When the gas-phase reaction Al(CH3)3 + cyclo[CH2SiH2CH2SiH2] → Al(CH2SiH2CH2SiH2CH3)(CH3)2 (second reactant: a molecular model of a carbosilane ring of two Si; surface modeled: a low-k organosilicate) is calculated with ωB97M-V//ωB97X-D3(BJ) (remark: not checked against measurements; the new group bends back onto the metal, which a surface may not allow), the enthalpy of reaction at 298 K is -116.3 kJ mol⁻¹, the reaction Gibbs free energy (T = 100 °C, p = 1 bar) is -53.8 kJ mol⁻¹, the reaction Gibbs free energy (T = 200 °C, p = 1 bar) is -37.3 kJ mol⁻¹, the reaction Gibbs free energy (T = 300 °C, p = 1 bar) is -21.0 kJ mol⁻¹ and the reaction Gibbs free energy (T = 400 °C, p = 1 bar) is -4.9 kJ mol⁻¹.

We ran r2SCAN on r2SCAN+rVV10 geometries on a surface Si atom (bonded to Cl and 2 Si, and to O of the adsorbate; 1.9 Å below the adsorbate-free surface's top heavy atom; one of 2 alike) beside reacted N2O (split into N2 (with no bond to the surface) and O (on Si)) on Cl-terminated Si(100)-(2×1) (one Cl per dimer atom) (θ = 0.85 nm⁻²) (remark: other products may be lower) and found that its ground-state Bader charge of Si is 1.56 e and its Bader charge of Si with the core hole (hole charge included) is 0.67 e.

We ran optB88-vdW//rev-vdW-DF2 on monoclinic MoO2I2 [C2/c, no. 15] (remark: not checked against measurements; has imaginary modes; its phonons are doubtful) and found that its harmonic free energy of formation at 200 °C from solid Mo and O2 gas at 1 bar and I2 gas at 1 bar is -1.115 eV/atom, its harmonic free energy of formation at 300 °C from solid Mo and O2 gas at 1 bar and I2 gas at 1 bar is -1.049 eV/atom and its harmonic free energy of formation at 400 °C from solid Mo and O2 gas at 1 bar and I2 gas at 1 bar is -0.983 eV/atom.

We ran transition-state theory on r2SCAN+rVV10 on the reaction [C6H6N]* + MoOCl4 → Cl* + [C6H6N]MoOCl3 at a full inhibitor layer of aniline (bound by aniline + OH* → C6H6N* + H2O; 4.5 per nm²) on non-crystalline Al2O3 with 7.2 surface OH groups per square nanometer (10 Pa gas pressure, 1.11 nm² cell) (remark: not checked against measurements; a higher saddle may lie on the way; from a constrained structure, not a true saddle; one patch of a glass that a learned potential made; the adsorbed precursor is ionized, so this holds only at about one per cell; the constraint may raise the top; the slab has a lower form; with estimated vibrations) and found that its log10 of the pre-exponential factor for the reaction from the adsorbed state in s⁻¹ at 400 °C is 12.0 and its log10 of the forward rate constant from the adsorbed state (s⁻¹) at 400 °C is -13.0.